Simulation summary

Within r2SCAN+rVV10, the reaction O-H* + Hf(NMe2)4 → O-Hf(NMe2)3* + HNMe2 (first ligand exchange) on wurtzite ZnO(10-10), hydroxylated with 3.0 nm⁻² terminal OH, 3.0 nm⁻² bridging OH and 3.0 nm⁻² H2O (surface cell area 1.34 nm²) is found to have a R(H-N) in the transition-state geometry, new bond of 1.43 angstrom, a R(Hf-O) in the transition-state geometry, new bond of 2.19 angstrom, a d(O–H) at the TS (bond cleaved) of 1.12 angstrom, a d(Hf–N) at the TS (bond cleaved) of 2.17 angstrom and a lower bound on the size of the imaginary frequency along the reaction coordinate at the TS of 138 cm^-1.
Al on Ti's site next to Y on Ti's site in anatase TiO2 (space group I41/amd) (charge 0, atom: Y with 6 O at 2.11 to 2.28 Å, part of the defect) was studied in r2SCAN, where its ground-state q_Bader(Y) equals 2.23 e.
the reaction Ni(EtCp)2* + H* → Ni(EtCp)* + EtCpH* on Ni/Si-terminated NiSi(111) precovered with 2.6 H per nm² (1.54 nm² cell, EtCpH: 1-ethylcyclopentadiene) was studied in RPBE//rev-vdW-DF2 (remark: the layer rearranges into a higher form than its reference, and a lower one may exist; the barrier may be too low, as DFT didn't follow the whole path; DFT didn't follow the whole path; the saddle is mainly another motion than the bond's breaking), where its activation energy relative to the separately adsorbed reactants equals 1.10 eV.
Within r2SCAN, an O atom (bonded to 1 Ga and 2 Zn at 1.85 to 1.95 Å) in non-crystalline In–Ga–Zn oxide with [In]:[Ga]:[Zn] = 1:3:2 (pristine, quenched model 8) (remark: such values missed their lab check; a learned potential made the glass) is found to have a C_Q(¹⁷O) of 4.48 MHz and an EFG asymmetry parameter η of 0.35.
Within HSE06+rVV10 on r2SCAN+rVV10 geometries, lone zinc atom on a free-standing one-layer 1H-MoTe2 membrane with one vacant Te column (two Te atoms missing) (adsorbed state, 61-atom supercell of the sheet) is found to have an energy of the highest occupied state referenced to the atom-side vacuum level of -5.05 eV and a LUMO energy relative to the vacuum level on the atom's side of -4.08 eV.
Within r2SCAN, an O atom (bonded to 3 In and 1 Zn; 3.88 Å from the defect) at an O vacancy with one H 3.6 Å away (charge -1; as H on metal; the missing O was bonded to 3 In; the metals nearest to the vacant site are Ga at 1.7 Å, In at 1.7 Å, In at 2.3 Å, In at 3.1 Å and In at 3.1 Å) in non-crystalline In–Ga–Zn oxide with [In]:[Ga]:[Zn] = 3:1:1 (remark: such values missed their lab check; a learned potential made the glass; it may ionize in a larger cell; metals trap two of the electrons, and in HSE06 such forms are almost never as stable as charge +1) is found to have a C_Q(¹⁷O) of -2.09 MHz and an EFG asymmetry parameter η of 0.28.
Gold at the aluminum position in aluminum nitride (charge 0, spin 1, about C1 symmetry, nucleus: Al with 4 N at 1.88 to 1.90 Å, 3.12 Å from the atom with the most spin) was studied in HSE06 (remark: the isotropic part lacks core polarization), where its smallest-magnitude principal component of A(²⁷Al) equals -6.42 MHz, its intermediate-magnitude principal component of A(²⁷Al) equals -7.00 MHz and its ²⁷Al principal hyperfine constant A_ii (largest in magnitude) equals -7.53 MHz.
Within ωB97M-V/SMD//B3LYP-D4 with 12 explicit outer waters, [Zr(C2H5NO2)(OH)2(H2O)4]²⁺ = [Zr(C2H4NO2)(OH)2(H2O)3]⁺ + H2O + H⁺ (aqueous) (ligand, in any protonation state: glycinate) (remark: this method missed its lab check; the method's mean absolute error on like measurements is 1.6 log units) is found to have a pKa (25 °C) of -0.3 and a standard Gibbs free energy change for the reaction at 25 °C of -1.7 kJ mol⁻¹.
Within PW6B95-D3(BJ)//ωB97X-D3(BJ), the product-side complex on the gas-phase abstraction pathway from In(CH3)3 + O to In(CH2)(CH3)2 + OH (spin triplet) (remark: not checked against measurements) is found to have a ΔH_298 with respect to the isolated reactants of -140.5 kJ mol⁻¹.
Within r2SCAN-D4//ωB97X-D3(BJ), gaseous Ni(tmeda)(OOH)Cl (tmeda: tetramethylethylenediamine) is found to have an E_S − E_T of 15.3 kJ mol⁻¹.
Within ωB97M-V//ωB97X-D3(BJ), the product complex for the gas-phase ligand-exchange reaction ZrHF3 + SiH4 → ZrH2F2 + SiH3F (singlet spin state) (remark: not checked against measurements) is found to have a ΔH_298 with respect to the isolated reactants of 66.3 kJ mol⁻¹.
Within HSE06 on r2SCAN geometries, a Zn atom (with a share of the trapped electrons; neighbours O at 1.92 and 1.94 Å; nearest metal Zn at 2.39 Å; 1.74 Å from the defect) at an O vacancy with one H 3.9 Å away (charge -1; as H on metal; the missing O was bonded to 1 In and 3 Zn; the metals nearest to the vacant site are Zn at 1.5 Å, Zn at 1.7 Å, Zn at 1.8 Å, Zn at 2.6 Å and Zn at 2.9 Å) in indium zinc oxide (amorphous, 1 In per 3 Zn) (remark: such values missed their lab check; a learned potential made the glass; metals trap two of the electrons, and in HSE06 such forms are almost never as stable as charge +1) is found to have a nuclear quadrupole coupling constant C_Q of ⁶⁷Zn of 45.6 MHz and an EFG asymmetry parameter η of 0.28.
Within HSE06+D3(BJ), a Se vacancy near the interface of hexagonal BN on monolayer WSe2 (1.6 Å from interface 1 in monolayer WSe2) (remark: one site in one model; shallow levels aren't counted; includes a wider rearrangement of the stack) is found to have a thermodynamically stable charge state for a Fermi energy at the VBM of single-layer WSe2 of 0.00 e and a lowest-energy charge state when the Fermi level is at the conduction band edge of the WSe2 monolayer of -1 e.
Within ωB97M-V/SMD//B3LYP-D4, the aqueous cleavage of the Si-Si bond of Si(OH)F-Si on an edge of a ten-atom cage cut from silicon and capped with H, as on a (100) face (a cluster model of silicon) by acid hydrolysis with H3O⁺ (microsolvated by 3 extra waters, 1 mol/L etchant, associative route) (remark: this method missed its lab check; probably too high, as the hydronium must stay beside the bond) is found to have a G_rel of the reactant complex (RC) at 25 °C, with the infinitely separated reactants set to zero of 31.7 kJ mol⁻¹, a ΔG of TS1 for Si-O bond formation at 25 °C with respect to the separate reactants of 66.4 kJ mol⁻¹, a Gibbs free energy of the first intermediate (adduct) relative to the separated reactants at 25 °C of 60.2 kJ mol⁻¹, a free energy of intermediate 2 (an adduct) with respect to the isolated reactants at 25 °C of 98.4 kJ mol⁻¹, a ΔG_TS3 relative to the separated reactants, Si-Si cleavage, 25 °C of 119.1 kJ mol⁻¹ and a relative Gibbs energy of IM3 at 25 °C (bond broken, new group bound to the center, separated reactants = 0) of 113.7 kJ mol⁻¹.
barium-doped HfO2, monoclinic P21/c polymorph, 6.25% cation-site substitution, 3.12% of O sites vacant as compensation (ε_xx = ε_yy = +2% referred to the polar phase's (001) plane, this phase's own lowest-energy orientation, one SQS realization, Hf30Ba2O62) was studied in r2SCAN+rVV10 (remark: not checked against measurements; the monoclinic phase is strongly distorted), where its energy difference from the polar Pca2_1 film, E − E_film(Pca2_1) equals -27.8 meV per formula unit.
H2F3⁻-induced Si–O bond breaking in the oxidized-SiGe model compound Si(OH)3-OGe(OH)3 in water (microsolvated by 3 extra waters, 1 mol/L etchant, associative route) was studied in ωB97M-V/C-PCM//B3LYP-D4 (remark: this method missed its lab check; the change with temperature is unreliable), where its log10 k (Eyring, per bond, k in s⁻¹, 80 °C, 1 M etchant) equals 4.5.
the reaction CH3OH* → CH2OH* + H* on Ru(0001) precovered with 11.8 F per nm² (1.02 nm² cell) was studied in optB88-vdW//rev-vdW-DF2 (remark: the same calculation in rev-vdW-DF2 missed its lab check on clean surfaces' barriers; the barrier may be too high, as the path starts above the reactants' lowest state; any barrier to entering the layer is left out), where its transition-state energy relative to the gas-phase reactant equals 0.11 eV.
One HCl molecule in amorphous GeSe2 (at one cell's bottleneck, centred 2.49 Å from the nearest atom of the undisturbed glass, closest contact H to Se 2.13 Å, at the transition state) was studied in r2SCAN+rVV10 (remark: a learned potential made the glass; one of the path's saddles is unconfirmed, so the barrier may be too low), where its guest harm. vib. freq. (highest, glass fixed) equals 2220 cm^-1, its 2nd highest harmonic frequency of the guest (host atoms fixed) equals 570 cm^-1, its 3rd highest harmonic frequency from the guest-only partial Hessian equals 530 cm^-1, its harmonic vibrational frequency of the guest's 4th highest mode with the glass atoms frozen equals 200 cm^-1 and its harmonic vibrational frequency of the guest's 5th highest mode with the glass atoms frozen equals 140 cm^-1.
Within r2SCAN+rVV10, the ligand transfer F* + AlCl(CH3)2 → CH3* + AlFCl(CH3), which hands CH3 to a top Al atom (originally bonded to 5 F) on α-AlF3(11-20) surface (surface unit cell of 1.39 nm²) is found to have a difference in zero-point energy between the transition state and the adsorbed state (TS minus adsorbed) of -0.03 eV, a ZPE correction to E_TS (referenced to separated reactants) of 0.05 eV, a zero-point energy change upon adsorption prior to reaction of 0.08 eV and a zero-point energy correction to the reaction energy, from separated reactants to separated products of 0.01 eV.
Within HSE06, zirconium at the zinc position in ordered ZnSe0.25S0.75 (space group No. 215) (atomically ordered alloy) (remark: less sure for a partly filled d or f shell; the host's gap may be too narrow) is found to have a (+2/+1) level relative to the valence band maximum of 1.57 eV, a (+2/+1) level's depth below the conduction band minimum of 1.46 eV, a (+1/0) level relative to the valence band maximum of 2.58 eV and a (+1/0) level's depth below the conduction band minimum of 0.45 eV.
Within DLPNO-CCSD(T)/CBS//B3LYP-D4 plus ωB97M-V/SMD solvation, the aqueous cleavage of the Si-N bond of Si(OH)3-NH2 (a cluster model of silicon nitride) by HF (no further explicit waters, etchant at 1 mol/L, associative path) (remark: this method missed its lab check; the change with temperature is unreliable; ωB97M-V's Si-N barriers are far below those from measured etch rates) is found to have a log10 k (Eyring, per bond, k in s⁻¹, 80 °C, 1 M etchant) of 8.1.
Within B2GP-PLYP-D3(BJ)//ωB97X-D3(BJ), the gas-phase ion-pair formation e⁻ + WCl5(py) → WCl4(py)⁺ + Cl⁻ + e⁻ (py: pyridine) (remark: not checked against measurements) is found to have a thermochemical onset at 0 K of 6.52 eV.
Within PBEsol on r2SCAN geometries, a single Ni impurity atom in a borosilicate glass of composition four B to 15 Si (in charge state +1, mean value across supercells) (remark: not checked against measurements; the glass is a bond-switching model) is found to have a barrier for 10 Å migration out of its deepest site of 0.87 eV.
Within r2SCAN+rVV10, In and Gd co-doped wurtzite AlN (12.5% and 12.5% of cation sites, respectively) (fully relaxed, one Al36In6Gd6N48 SQS, uniform switching through the layered hexagonal (P6_3/mmc) structure) (remark: this method missed its lab check; real films switch at far lower fields) is found to have an intrinsic coercive field for forward switching, from the steepest slope of the energy path of 30.7 MV/cm and an intrinsic coercive field from the maximum slope of the switching path, backward of 30.4 MV/cm.
Within r2SCAN, an O atom (bonded to 3 In and 1 Zn; 2.58 Å from the defect) at an O vacancy (charge +2; the missing O was bonded to 2 In, 1 Ga and 1 Zn; nearest metals In at 2.3 Å, In at 2.6 Å, Zn at 2.7 Å, Ga at 2.7 Å and In at 3.4 Å) in non-crystalline In–Ga–Zn oxide with [In]:[Ga]:[Zn] = 2:3:1 (remark: not checked against measurements; a learned potential made the glass; without the cell's charged background, about 0.2 eV higher per unit of positive charge; with the core hole its sign may differ) is found to have an initial-state O 1s core-level shift (CLS) from the mean O binding energy in the defect-free film of 0.59 eV and an initial-state chemical shift of the O 1s XPS binding energy from the same atom's defect-free value of 0.33 eV.
Within LDA, Ga-doped polar orthorhombic ZrO2 (Pca2₁) with Ga on 12.5% of cation sites and charge-compensating vacancies on 3.12% of O sites (ε_xx = ε_yy = 0% referred to the polar phase's (111) plane, this phase's own lowest-energy orientation, one SQS realization, Zr28Ga4O62) (remark: not checked against measurements; the best-oriented polar phase is strongly distorted) is found to have a pseudocubic short-axis length of 4.993 angstrom, an intermediate pseudocubic lattice constant of 5.042 angstrom and a longest pseudocubic lattice parameter of 5.195 angstrom.
RhCl(PF3)2 + Al(C2H5)3 → Rh(C2H5)(PF3)2 + Al(C2H5)2Cl (gas-phase ligand exchange) was studied in ωB97M-V//ωB97X-D3(BJ) (remark: not checked against measurements), where its enthalpy of reaction at 298 K equals -110.6 kJ mol⁻¹, its molar Gibbs energy change on reaction at 100 °C and a pressure of 1 bar equals -106.5 kJ mol⁻¹, its molar Gibbs energy change on reaction at 200 °C and a pressure of 1 bar equals -105.9 kJ mol⁻¹, its molar Gibbs energy change on reaction at 300 °C and a pressure of 1 bar equals -105.3 kJ mol⁻¹ and its molar Gibbs energy change on reaction at 400 °C and a pressure of 1 bar equals -104.8 kJ mol⁻¹.
Within harmonic transition-state theory on RPBE//rev-vdW-DF2, Al(CH3)2Cl2* dissociation into Al(CH3)Cl2* and CH3* on the Al/Ru-terminated RuAl(110) surface (remark: a bond is so stretched that an adsorbate may be little more than its pieces; further bonds break past the saddle) is found to have a log10(k_1/s⁻¹), forward step, T = 200 °C of 11.9, a log10(k_1/s⁻¹), forward step, T = 300 °C of 12.0 and a log10(k_1/s⁻¹), forward step, T = 400 °C of 12.0.
the gas-phase ligand exchange Rh(CH2CHCH2)(CO)2 + SiCl(CH3)3 → RhCl(CO)2 + Si(CH2CHCH2)(CH3)3 was studied in PW6B95-D3(BJ)//ωB97X-D3(BJ) (remark: not checked against measurements), where its enthalpy of reaction at 298 K equals 138.2 kJ mol⁻¹.
A free-standing 1.34 nm diameter [100] nanowire of Al3Os2 (space group No. 139) (32 atoms/cell, cell formula Al19Os13, 300 K, I ∥ wire axis, site-projected within atomic spheres) was studied in r2SCAN (remark: magnetic here, unlike the bulk, perhaps spuriously; functionals differ widely on its moments; its moments gain little, and may vanish with more k-points), where its proportion of the total ballistic conductance G_bal on atoms with reduced coordination equals 83.0 %.
An added F atom (bonded to 1 Si at 1.57 Å; 5.7 Å into the amorphous SiO2 from the interface) at an O vacancy with added F (charge +1; 5.7 Å into the amorphous SiO2 from the interface) in a stack of amorphous SiO2 on an amorphous InGaZnO4 substrate was studied in HSE06 (remark: one small model of the interface), where its ground-state intrinsic atomic orbital charge q_IAO of F equals -0.53 e.
Within r2SCAN-D4/SMD//B3LYP-D4, the aqueous cleavage of the Si-N bond of Si(OH)3-NHSiH3 (a cluster model of silicon nitride) by OH⁻ (1 further explicit water, etchant at 1 mol/L, associative path) (remark: this method missed its lab check; the change with temperature is unreliable; with so few waters the barrier may be far off; ωB97M-V's Si-N barriers are far below those from measured etch rates) is found to have a log10 k (Eyring, per bond, k in s⁻¹, 80 °C, 1 M etchant) of 5.1.